Simulation summary

- amorphous Ga-Zn oxide (Ga:Zn = 1:1), Zn atom (bonded to 4 O at 1.97 to 2.08 Å), defect-free, quenched sample 7: HSE06 on r2SCAN geometries (remark: such values missed their lab check; a learned potential made the glass) ⁶⁷Zn quadrupole coupling constant (C_Q) 26.0 MHz
- gas-phase reaction Hf(CH3O)(MeCp)2(CH3) + HOSiH2OSiH2OH → Hf(OSiH2OSiH2OH)(CH3O)(MeCp)(CH3) + MeCpH, path: direct proton transfer from the second OH; second reactant: a molecular model of a pair of neighbouring silanols; surface modeled: silica; MeCpH: 1-methylcyclopentadiene: ωB97M-V//ωB97X-D3(BJ) Eckart tunnelling factor κ at 100 °C for the highest TS 2.7, Eckart tunnelling factor κ at 200 °C for the highest TS 1.8, Eckart tunnelling factor κ at 300 °C for the highest TS 1.5, Eckart tunnelling factor κ at 400 °C for the highest TS 1.4
- amorphous Al2O3 with one added Ta atom, charge state 0, ground-state site in each structural model, averaged over models: DD-PBE0 on r2SCAN geometries (remark: not checked against measurements; a learned potential made the glass) solution energy relative to an isolated Ta atom -3.07 eV
- bare Si(001)-2×1, reaction B(CH3)3(g) → B(CH3)2* + CH3* (dissociative adsorption; the two halves go to the two atoms of one dimer) at whichever two nearby dimer atoms give the lowest path (bare Si and bare Si), computational cell spanning 2.36 nm^2: transition-state theory on r2SCAN+rVV10 (remark: this method missed its lab check on barriers) log10 surface reaction rate constant (s⁻¹, from the adsorbed state, 800 °C) 11.2, log10 surface reaction rate constant (s⁻¹, from the adsorbed state, 1000 °C) 11.3
- wurtzite AlN(0001) thin-film capacitor with its top and bottom Al(111) electrodes shorted together, 8 cation planes thick, fcc Al strained to fit the film, abrupt single-domain model, polarized from bottom to top, with one N vacancy in the layer of cation plane 4 from the bottom, one per 58 Å², neutral cell, planes counted from the interface that the polarization points away from: r2SCAN+rVV10 (remark: not checked against measurements; an electrode reconstructed) out-of-plane polar displacement of cations relative to anions in cation layer 1 0.53 Å, out-of-plane polar displacement of cations relative to anions in cation layer 2 0.54 Å, out-of-plane polar displacement of cations relative to anions in cation layer 3 0.54 Å, out-of-plane polar displacement of cations relative to anions in cation layer 4 0.60 Å, out-of-plane polar displacement of cations relative to anions in cation layer 5 0.62 Å, out-of-plane polar displacement of cations relative to anions in cation layer 6 0.62 Å
- Ge adatom on bare GaN(10-10): PBEsol (remark: not checked against measurements; the adatom is metastable, as it's lower once it enters or rearranges the surface) Eb of the adatom relative to the free atom (negative = bound) -3.136 eV
- adsorbate-free Al(111), gain peak (mostly the antisymmetric C-H stretch of CH2 bonded to C and Ru) in the infrared difference spectrum (after less before, reacting groups only, field normal to the surface, 20 cm-1 line width) of the step Ru(dmbd)(CO)3 → Ru(dmbd)(CO)2* + CO* (dmbd = 2,3-dimethylbutadiene), slab model with a cell area of 1.1 nm²: r2SCAN+rVV10 (remark: such values missed their lab check in r2SCAN+rVV10; the product may have lower forms) harmonic vibrational frequency 3163 cm-1
- TiN [No. 225], open step along [11-2] on the Ti-terminated (111) surface, unreconstructed single-layer step on vicinal (153), 4.5 Å terraces, second-lowest-energy edge termination (PBEsol, mid-range μ), least-coordinated atom Ti with CN 2, stoichiometric, Ti site with 5 neighbours within 2.53 Å: PBEsol outward displacement from the bulk position normal to the vicinal surface -0.03 Å, mean bond strain with respect to the bulk crystal -0.1 %, mean energy of the filled d states (EF set to zero) -3.13 eV
- CaTiO3 in the perovskite structure with 1 H_i and 1 Ti-site Sc per 8 f.u., most stable of the configurations tested, unstressed, P1 space group: PBEsol (remark: not checked against measurements) lowest optical phonon frequency at q = 0 (41-atom cell, no non-analytic correction) 65 cm-1, highest Γ-point optical phonon frequency (41-atom cell, without LO-TO splitting) 2766 cm-1
- α-cristobalite SiO2(101) with 4.9 single silanols per nm², band of the antisymmetric C-H stretch of CH3 bonded to N (the lower in wavenumber of 2 such; 7 modes per cell) at the reacting site after the step O-H* + Mo(NMe2)4 → O-Mo(NMe2)3* + HNMe2, 1.6 nm² cell: rev-vdW-DF2 (remark: not checked against measurements; the product may have lower forms) IIR per cell (E ⊥ surface) 62 km/mol
- non-crystalline In-Ga oxide of metal composition In:Ga = 1:2, Ga atom (bonded to 4 O; to 5 O without the defect; 2.45 Å from the defect) at an O vacancy (charge 0; the missing O was bonded to 3 Ga; nearest metals Ga at 1.5 Å, Ga at 1.5 Å, Ga at 2.4 Å, Ga at 3.0 Å and Ga at 3.0 Å): r2SCAN (remark: not checked against measurements; a learned potential made the glass; with the core hole its sign may differ) initial-state Ga 1s core-level binding energy shift relative to the Ga average in the defect-free film -0.15 eV, initial-state chemical shift of the Ga 1s XPS binding energy from the same atom's defect-free value 0.18 eV
- the reaction Pt(MeCp)(CH3)3* → Pt(MeCp)(CH3)2* + CH3* on Pt(111): RPBE//rev-vdW-DF2 (remark: this method puts whole depositions too far uphill; an adsorbate's ring lies on the surface, and has nearly left its metal) reaction energy with each species adsorbed separately -1.30 eV
- bare α-Al2O3(0001), surface O atom (bonded to 3 Al, and to S of the adsorbate; 0.1 Å below the adsorbate-free surface's top heavy atom) beside adsorbed atomic S, coverage 0.73 per nm²: r2SCAN on r2SCAN+rVV10 geometries ground-state partial charge on O from Bader analysis -1.37 e, final-state partial charge on O from Bader analysis, including the charge of the core hole -0.85 e
- MgCl2-on-HfS2 parallel bilayer in AbC CaB stacking (sites lettered from the bottom, anions in capitals), anion positions in capital letters, lowest plane first, strained to remove the lattice mismatch: HSE06-D3(BJ) on r2SCAN+rVV10 geometries (remark: not checked against measurements; sensitive to the layer spacing, which this method didn't relax) E_rel (reference: AbC AbC stacking) 76.60 meV per unit cell
- breaking of the In-N bond in a cluster model of InN, InCl2(H2O)-NHIn(OH)2(H2O), on reaction with F⁻ in the aqueous phase, extra explicit waters: 3, etchant: 1 M, path: new group binds to the metal first: ωB97M-V/C-PCM//B3LYP-D4 (remark: this method missed its lab check; the change with temperature is unreliable; the metal has fewer neighbors than in many solids, so may react far more easily than its film; the metal may hold too few waters; ωB97M-V's barriers on metals are below measured ones; forms with a further bridge, which can be much lower, were left out) log10 of the per-bond transition state theory rate in s⁻¹ at 80 °C in 1 M etchant 2.0
- β-Si3N4(0001) with 6.0 NH2/nm² and 6.0 NH/nm², band of the twist of NH2 bonded to Hf and Si (mixed with the rock of NH2 bonded to Hf and Si; the lower in wavenumber of 2 such; 2 modes per cell) at the reacting site after the step N-HfCl3* + N2H4 → N-HfCl2(NHNH2)* + HCl (earlier: HfCl4 binds at N-H and loses Cl as HCl), slab model with a cell area of 1.5 nm²: rev-vdW-DF2 (remark: not checked against measurements; the product may have lower forms) IIR per cell (E ⊥ surface) 7.5 km/mol
- clean (001) surface of monoclinic HfO2, ordered monolayer of the thiol C6HF5S (R-SH → RS* + H*, R = pentafluorophenyl, H* on a surface anion): rev-vdW-DF2 (remark: not checked against measurements; the surface may rebuild to a lower form; a small difference, which magnifies errors; at one density or more, includes a rearrangement of the surface; at one density or more, the reference surface relaxed to a lower form) differential reaction energy per molecule from 1.90 to 2.53 molecules/nm² (negative = favorable) -1.6 eV
- bare W(100), one impact of a neutral 15 eV He atom, incident along the normal, on a line that passes 1.18 Å from W at the top and 1.37 Å from W 1.5 Å below the top, slab at 0 K, depths below the host's highest atom, negative above it: r2SCAN molecular dynamics (remark: one trajectory, not a mean) slab kinetic energy at 614.8 fs 2.37 eV
- CoSi2 [No. 225], Ga_Co, element-rich limits at μi = μi(pure element) or where a vacancy formation energy reaches zero, other compounds neglected: PBEsol on r2SCAN geometries (remark: not checked against measurements) solution energy of Ga under Co-rich conditions, relative to bulk Ga 2.33 eV, solution energy of Ga under Si-rich conditions, relative to bulk Ga 0.60 eV
- antipolar orthorhombic (Pbca) ZrO2 with Y on 3.12% of the cation sites and V on 3.12% of the cation sites, stress-free, one quasi-random Zr30YVO64 cell: PBEsol (remark: not checked against measurements) pseudocubic lattice parameter, shortest axis 5.020 Å, intermediate edge length of the pseudocubic cell 5.073 Å, long-axis lattice parameter of the pseudocubic cell 5.246 Å
- non-crystalline In-Ga oxide of metal composition In:Ga = 1:1, O atom (neighbours Ga at 1.87 Å (which has 4 O), Ga at 1.99 Å (5 O), In at 2.06 Å (4 O); 3.91 Å from the defect) at an O vacancy (charge 0; the missing O was bonded to 3 Ga; nearest metals Ga at 1.4 Å, Ga at 1.9 Å, Ga at 2.3 Å, In at 3.4 Å and Ga at 3.7 Å): LAK ΔSCF on r2SCAN geometries (remark: not checked against measurements; a learned potential made the glass) core-electron binding energy shift ΔCEBE of O 1s from the O mean in the defect-free film -0.28 eV
- HfZrO4 [Pc], Si on Hf's site, net spin 0 μB at charge 0 and 1 μB at charge -1, in a metastable form at charge -1: r2SCAN (remark: it has rearranged away from the named sites; from an extrapolated curve; such values missed their lab check) energy released on relaxing charge state -1 from the equilibrium geometry of charge state 0 to its own 0.91 eV, S (q = -1, from the q = 0 geometry) 23
- Al(CH3)3 adsorbed on N(CH3)2-precovered Mo(110) with 4.5 N(CH3)2 per nm², periodic surface cell of 1.12 square nanometres: RPBE//rev-vdW-DF2 (remark: the same calculation in rev-vdW-DF2 missed its lab check on clean surfaces) adsorption energy (negative values indicate binding) 0.24 eV
- bare Cu(111), band of the umbrella of CH3 bonded to N (mixed with the antisymmetric deformation of CH3 bonded to Si; 2 modes per cell) at the reacting site after the step SiMe3(NMe2) → SiMe3* + NMe2*, 0.9 nm² cell: rev-vdW-DF2 (remark: such values missed their lab check in r2SCAN+rVV10; the product may have lower forms) intensity-weighted ⟨ν̃_harm⟩ 1399 cm-1
- a-SiCN:H with 21 at.% H (modeled as Si46N32C26H28), reaction Si-N + H2 → Si-H + H-N of one molecule with one Si-N bond, at one 1.87 Å bond picked for a low transition state, with the attacked Si bonded to 3 N and 1 C, and the leaving N to 3 Si at angles of 108° and 133° to the bond, with the molecule beside it, before it reacts: r2SCAN+rVV10 (remark: the glass is a bond-switching model) Bader charge on Si at the site of attack 2.97 e, Bader charge of the leaving nitrogen -2.23 e, atoms-in-molecules (AIM) net charge of the molecule's attacking hydrogen -0.07 e, Bader charge of the transferred hydrogen 0.02 e
- F-43m phase of GaSb with Si-for-Sb substitution at 6.25% of the Sb positions (doping level 1.1×10²¹ cm⁻³), non-SOC calculation, ordered array of charge-neutral dopants, undoped r2SCAN+rVV10 cell parameters: LAK on r2SCAN geometries (remark: the same calculation in HSE06 missed its lab check) calculated bandgap shift upon doping, measured between the host-like band edges -0.003 eV
- MoC [No. 187], vacancy-mediated zinc diffusion, on the C sublattice, in a pair with one C vacancy: optB86b-vdW on r2SCAN geometries (remark: the same calculation in r2SCAN missed its lab check) activation energy of diffusion at a fixed vacancy concentration 1.68 eV
- 4H-SiC, substitutional arsenic on the silicon site paired with substitutional vanadium on the silicon site, 4H polytype, charge 0, spin 1, on the hexagonal site of Si and the quasi-cubic site of Si, about Cs symmetry, nucleus: V with 4 C at 2.01 to 2.07 Å, part of the defect and with the most spin: HSE06 (remark: transition-metal guests' couplings missed their lab check; the orbital term is left out, and may be large) ⁵¹V HFC tensor eigenvalue with the smallest absolute value -42.1 MHz, ⁵¹V principal hyperfine parameter Aii of intermediate magnitude -85.5 MHz, A(⁵¹V) principal value (largest in magnitude) -88.1 MHz, core part of the ⁵¹V Fermi-contact hyperfine constant AFC -231 MHz
- the gas-phase protolysis RhF6 + (CH3)2NNH2 → Rh(CH3N(CH3)NH)F5 + HF: ωB97X-D3(BJ) length of the reacting Rh–F bond in the first reactant 1.81 Å, Rh-F Mayer BO (reacting bond, reactant 1) 0.90, Hirshfeld charge of Rh in the first reactant 1.05 e, R_H–N (reacting bond in reactant 2) 1.01 Å, MBO of the reacting H–N bond in reactant 2 0.99
- Ru(0001)-(1×1)-H with H in all fcc hollows, N atom (in C16H41HfN4, which has no bond to the surface; bonded to 2 C and Hf; one of 3 alike) of reacted Hf(NEt2)4 (turned into C16H41HfN4 (with H from the slab, with no bond to the surface)), surface concentration Γ = 0.63 nm⁻²: RPBE ΔSCF on r2SCAN+rVV10 geometries (remark: not checked against measurements; other products may be lower; the hole is probably overscreened in this small cell) core-level N 1s binding-energy shift (relative to N bonded to 2 C and Hf in gaseous Hf(NEt2)4, after adding the adsorbate-free surface's work function) 0.99 eV
- grain boundary diffusion of H along the Σ7 (321)[-111] symmetric tilt boundary in fcc Ir: PBEsol (remark: the same calculation in r2SCAN missed its lab check) hydrogen interstitial migration energy in the [-111] direction 0.25 eV, hydrogen interstitial migration energy in the [1-45] direction 0.43 eV
- (Y, P)-codoped t-Hf0.5Zr0.5O2 (P42/nmc) with dopants on 6.25% and 6.25% of cation sites, respectively, fully relaxed, single Hf14Zr14Y2P2O64 SQS: r2SCAN+rVV10 (remark: the tetragonal cell is distorted, and is tetragonal only on average) average Born effective charge of Y 3.99 e, average Born effective charge of Hf 5.26 e, average Born effective charge of Zr 5.33 e, average Born effective charge of P 4.04 e, average Born effective charge of O -2.57 e